V$_{2}$W$_{2}$CN$_{3}$ (space group Fmm2), N-site O (O$_{N}$) (next to 4 V and 2 W), 1 in every 9 substituted / HSEsol / near-Fermi-level density of states (DOS, window half-width ≈ 0.4 eV) 0.289 states/eV per atom